First-principles data

According to r2SCAN, the platinum zinc arsenide Pt8Zn2As (P4/mmm) has a shortest Pt–As bond length of 2.54 Å, a Pt–Pt nearest-neighbor distance of 2.75 Å and a shortest Pt–Zn bond length of 2.76 Å.